DFT results

crystal & symmetry & system & method & result & expt. \\
\hline
NaScTe2 & R-3m, no. 166 & - & HSE & calculated lowest direct bandgap 2.16 eV & - \\
FeNi7 & Fm-3m, no. 225 & - & r²SCAN & average volume per atom 10.7 A^3/atom & - \\
KAgSe2 (010) surface & Pmmm, no. 47 & - & r2SCAN+rVV10 & electron work function 2.40 eV & - \\
Ti3AlC2 MAX phase & - & temperature: 300, doping: 20 & a constant relaxation time in r2SCAN & thermopower at 300 K for electron doping of 10²⁰ cm⁻³ within the constant scattering time approximation 12 μV/K; thermopower at 300 K for hole doping of 10²⁰ cm⁻³ within the constant scattering time approximation 12 μV/K & - \\
LiYAsH & P4/nmm & - & r2SCAN+rVV10 & ρ 4.19 g/cm^3; energy above the convex hull of competing phases 83 meV/atom; cohesive energy 3.91 eV per atom; D(EF) 0.02 per eV per atom & - \\
BaRu2O6 & P-31m, no. 162 & - & r²SCAN & maximum local moment m_max 1.38 Bohr magnetons; magnetisation μ0M 0.00 T; magnetic energy difference ΔE = E_other − EFM (lowest-energy other order) -254 meV per magnetic atom & - \\
D019 Mn3Ga & P63/mmc, no. 194 & - & r²SCAN & increase in the magnetic moments when the cell volume grows by 1% 0.66 % & - \\
ilmenite-type MgSiO3 & - & - & diffusion Monte Carlo on cohesion (with LDA's fixed nodes, against r2SCAN) & ΔE_coh (DMC − DFT) -0.01 eV per atom & - \\
Sr4Cr3O9 & C2, no. 5 & - & r2SCAN+U & magnetization M 0.00 μB per atom & - \\
Sr2OsH6 & Fm-3m, no. 225 & - & r²SCAN & ρ 5.58 g/cm^3; energy above the convex hull of competing phases -191 meV/atom; cohesive energy 3.55 eV per atom & - \\
BaSnS3 & Pnma & - & HSE & calculated lowest direct bandgap 2.01 eV; ρ 4.73 g/cm^3; energy above the convex hull of competing phases 24 meV/atom & BaSnS3 (monoclinic): density 4.14 g/cm³ (experimental) \\
Bi2In2Te5 & P-3m1, no. 164 & - & vdW-DF-cx & ρ 7.44 g/cm^3; energy above the convex hull of competing phases 50 meV/atom; D(EF) 0.46 per eV per atom & - \\